cubic LaGaO3 [Pm-3m], (221)-oriented surface, outermost layer half a layer of GaO2, subsurface LaO
functional: r2SCAN meta-GGA
E − E_VBM of occupied surface states: 0.21 eV
depth of empty surface states below the conduction band minimum: 0.97 eV
directionally averaged mean tensile surface stress f: 0.5 N/m

monoclinic FeSn(PO4)2 [P21/m], (010)-oriented surface, outermost layer 2 O, subsurface FeSnP2O4
functional: r²SCAN+U
E − E_VBM of occupied surface states: 0.10 eV
isotropic surface stress f (tensile positive): -0.3 N/m

Al2(SO4)(OH)3Cl·6H2O [C2/c], (31-1) surface, ending in H (out of O2H3) over 2 H, half a plane of O, H, O2H2 (out of O2H3) and OH
functional: r²SCAN+rVV10
E − E_VBM of occupied surface states: 1.54 eV
isotropic surface stress f (tensile positive): 0.5 N/m

Ba2Yb(BO3)2Cl [P21/m], (101) surface, ending in Cl over 2 O
functional: r2SCAN meta-GGA
E − E_VBM of occupied surface states: 0.25 eV
isotropic surface stress f (tensile positive): 0.3 N/m

monoclinic C5H10ErNO8 [P21], (101)-oriented surface, outermost layer O (out of NO2), subsurface 2 O (out of C2H5O2), half a layer of H, C, C2H5 (out of C2H5O2), NO (out of NO2) and 2 O
functional: r²SCAN+rVV10
remark: 4f levels left out
E − E_VBM of occupied surface states: 0.89 eV
isotropic surface stress f (tensile positive): 0.1 N/m

K3MnCrO8 [R3m], (11-20) surface, ending in 2 O over K3MnCrO4
functional: r2SCAN meta-GGA
E − E_VBM of occupied surface states: 0.37 eV
isotropic surface stress f (tensile positive): -0.1 N/m

orthorhombic Sr2Ga2S5 [Pbca], (010)-oriented surface, outermost layer S, subsurface S and 2 Sr
functional: r2SCAN meta-GGA
E − E_VBM of occupied surface states: 0.73 eV
depth of empty surface states below the conduction band minimum: 0.17 eV
isotropic surface stress f (tensile positive): -0.3 N/m

cubic Ba2ZrTiO6 [Fm-3m], (210)-oriented surface, outermost layer half a layer of Ba2O2, subsurface ZrTiO4
functional: r2SCAN meta-GGA
E − E_VBM of occupied surface states: 0.19 eV
isotropic surface stress f (tensile positive): -0.1 N/m

orthorhombic La5CuTi2O7S5 [Pnma], (101)-oriented surface, outermost layer S (out of LaS), subsurface La (out of LaS) and OS
functional: r2SCAN meta-GGA
E − E_VBM of occupied surface states: 0.14 eV
depth of empty surface states below the conduction band minimum: 0.16 eV
isotropic surface stress f (tensile positive): 1.3 N/m

CdGeO3 ilmenite [R-3], (10-11) surface, ending in O over Ge
functional: r2SCAN meta-GGA
E − E_VBM of occupied surface states: 0.15 eV
isotropic surface stress f (tensile positive): 0.5 N/m

tetragonal ordered In0.5Ga0.5N [I-42d], (101)-oriented surface, outermost layer half a layer of N, subsurface In
functional: r2SCAN meta-GGA
E − E_VBM of occupied surface states: 0.13 eV
isotropic surface stress f (tensile positive): 0.0 N/m

monoclinic BiSb3S6 [P21/m], (10-1)-oriented surface, outermost layer S, subsurface Sb and S
functional: r²SCAN+rVV10
E − E_VBM of occupied surface states: 0.34 eV
isotropic surface stress f (tensile positive): 0.2 N/m

rhombohedral Ba3Mn2O8 [R-3m], (10-11)-oriented surface, outermost layer half a layer of Ba, subsurface Ba and O
functional: r²SCAN+U
E − E_VBM of occupied surface states: 0.17 eV
isotropic surface stress f (tensile positive): 0.6 N/m

β-KBH4, (100)-oriented surface, outermost layer H, subsurface KBH2
functional: r2SCAN meta-GGA
E − E_VBM of occupied surface states: 0.38 eV
isotropic surface stress f (tensile positive): 0.1 N/m

monoclinic Zn3Ta2O8 [C2/c], (110)-oriented surface, outermost layer 2 O, subsurface Zn
functional: r2SCAN meta-GGA
E − E_VBM of occupied surface states: 0.15 eV
isotropic surface stress f (tensile positive): -0.2 N/m

monoclinic Ca3WO6 [P21/c], (10-1)-oriented surface, outermost layer O, subsurface O, O and Ca
functional: r2SCAN meta-GGA
E − E_VBM of occupied surface states: 1.03 eV
isotropic surface stress f (tensile positive): 2.6 N/m